Calculated properties

Q: What does PET-OMat-S (machine-learned potential) give for MoP2 (C2/m, monoclinic) (under uniaxial strain of -2.4% in the [001] direction)?
A: The E(ε) − E(0) is 6.313 meV atom⁻¹ and the uniaxial stress σ (positive in tension) is -5.426 GPa.

Q: What does DFT (r2SCAN) give for AlGaHg2Cl4 (Cm, monoclinic)?
A: The bulk modulus B is 11 GPa.

Task: estimate the DFT (PBEsol) result for SnIn7Ba2 (P-4m2, tetragonal) (at 0.5 GPa).
Answer: mean atomic volume 29.1 Å³ per atom

Task: estimate the DFT (r2SCAN) result for Ir3Si2 (P-3m1, trigonal).
Answer: mean atomic volume 14.2 Å³ per atom

Q: What does PET-OMat-S (machine-learned potential) give for TiScBr6 (R-3)?
A: The mean atomic volume is 29.1 Å³ per atom.

Q: What does DFT (r2SCAN) give for PbAuSeF (P4/nmm, tetragonal)?
A: The θ_D from the mean sound velocity is 184.6 K.

Q: What does PET-MAD-S 1.6 (machine-learned potential) give for AlGaPd2Mg4 (P-6, hexagonal)?
A: The mean atomic volume is 17.9 Å³ per atom.

Task: estimate the DFT (PBEsol) result for InPu (P4/mmm, tetragonal).
Answer: mean atomic volume 23.9 Å³ per atom

Task: estimate the SCAN result for FeMnB8 (P2/m, monoclinic).
Answer: density of electronic states g(E) within roughly 0.2 eV on either side of the Fermi level 0.166 states/eV per atom, electron spin polarization in an energy window around E_F -34.29 % and largest atomic spin magnetic moment 0.691 μ_B

Task: estimate the DFT (PBEsol) result for Hf2Ta3Al6 (Cmmm).
Answer: heat of formation -0.22 eV/atom

Task: estimate the SevenNet-l3i5 (machine-learned potential) result for InPdV2Nb2 (Cmm2, orthorhombic) (under uniaxial strain of -0.8% in the [010] direction) (remark: doubtful: it relaxed to a cell whose proportions differ from the given one's by over 8%).
Answer: E(ε) − E(0) 0.312 meV atom⁻¹ and uniaxial stress σ (positive in tension) -0.756 GPa

Q: What does DFT (PBEsol) give for Ru3MnSc2 (P-3m1, trigonal)?
A: The calculated VBM–CBM gap is 0.00 eV.

Q: What does DFT (r2SCAN) give for 4H-SiC (P63mc) (started as P63mc (form 1))?
A: The calculated smallest direct gap is 3.790 eV.
Measurements on SiC (3C, F-43m) find a smallest direct gap of 6.0 eV (298 K).

Task: estimate the DFT (r2SCAN) result for Sn3C2 (I-4m2, tetragonal).
Answer: calculated VBM–CBM gap 0.00 eV

Task: estimate the DFT (r2SCAN) result for Al2Ni (C2/m, monoclinic) (+1.5% isotropic strain within the (100) plane).
Answer: density of electronic states g(E) within roughly 0.2 eV on either side of the Fermi level 0.370 states/eV per atom, E(ε) − E(0) 4.610 meV atom⁻¹ and average in-plane stress (σ_xx + σ_yy)/2 (tensile > 0) 3.731 GPa

Q: What does DFT (r2SCAN) give for Hf5Se3S (Cm, monoclinic)?
A: The density is 10.37 g/cm3, the mean nearest-neighbour distance is 2.689 angstrom, the lattice constant a is 14.59 angstrom, the unit cell dimension b is 3.478 angstrom, the unit cell dimension c is 10.21 angstrom and the lattice angle β of the conventional cell is 134.1 deg.

Q: What does DFT (r2SCAN) give for Ti4CN (Cmmm) (on the lattice of Hf4CN)?
A: The calculated VBM–CBM gap is 0.00 eV.

Task: estimate the DFT (r2SCAN) result for AuPd2CuSn2 (P3m1).
Answer: density of electronic states g(E) within roughly 0.2 eV on either side of the Fermi level 0.299 states/eV per atom

Q: What does hybrid DFT (HSE06) give for ZnGeH6 (R-3)?
A: The calculated VBM–CBM gap is 0.00 eV.

Task: estimate the M06-SX result for CoTa5Si2 (P-4m2, tetragonal).
Answer: calculated VBM–CBM gap 0.00 eV

Task: estimate the hybrid DFT (HSE06) result for AlRbSe2O8 (P-3m1, trigonal) (at 8 GPa).
Answer: strong-absorption onset (α = 10 μm⁻¹) 6.749 eV, reflectance R at λ = 589 nm 6.303 %, refractive index at 589 nm 1.671, extinction coefficient at 589 nm 0.000, refractive index at 193 nm 1.967 and extinction coefficient at 193 nm 0.027

Task: estimate the rVV10 result for SnW2Te4Se2 (P3m1, trigonal).
Answer: density of electronic states g(E) within roughly 0.2 eV on either side of the Fermi level 0.261 states/eV per atom

Q: What does WC give for Y2Co5P2 (P4/mmm) (remark: doubtful)?
A: The density of electronic states g(E) within roughly 0.2 eV on either side of the Fermi level is 0.706 states/eV per atom.

Task: estimate the M05 result for NiKSbBr2Cl4 (C2, monoclinic).
Answer: total magnetic moment per atom 0.22 μB per atom